Simulation summary

compound & space group & case & theory & specific surface energy [J/m2] \\
\hline
AlAs$_{3}$GaIn & P3m1 & (11$\bar{2}$0) surface, 4.1 Å film & SevenNet-0 (machine-learned potential) & 0.38 \\